DFT results

When the reaction Hf(NMe2)4 → Hf(NMe2)3* + NMe2* (Hf(NMe2)4 = tetrakis(dimethylamido)hafnium) at a full inhibitor layer of hexamethyldisilazane (bound by SiMe3(NHSiMe3) → Si2C6H18N* + ½ H2; 1.9 per nm²) on bare Ru(0001) (1.57 nm² cell) is calculated with optB88-vdW//r2SCAN+rVV10 (remark: not checked against measurements; an unconfirmed saddle; the inhibitors move aside, over an unknown barrier), the apparent barrier (transition state vs. separated reactants) is 0.51 eV, the activation barrier from the adsorbed state is 1.34 eV and the inhibitor-induced shift in transition-state energy (inhibited minus uninhibited surface, each at its best site) is 3.07 eV.
When the reaction O-[C3H9Si]* + Ta(NMe2)5 → O-Ta(NMe2)4* + [C3H9Si]NMe2 (Ta(NMe2)5 = pentakis(dimethylamido)tantalum) at a full inhibitor layer of (dimethylamino)trimethylsilane (bound by SiMe3(NMe2) + H* → SiC3H9* + C2H7N; 0.7 per nm²) on methylated a-SiO₂ (SiOCH model) with 2.8 Si-CH₃ and 1.4 OH per nm² (1.45 nm² periodic slab model) is calculated with r2SCAN+rVV10 (remark: not checked against measurements; a higher saddle may lie on the way; from a constrained structure, not a true saddle; one patch of a glass that a learned potential made; the slab may have a lower form), the apparent barrier (transition state vs. separated reactants) is 1.84 eV and the activation barrier from the adsorbed state is 2.64 eV.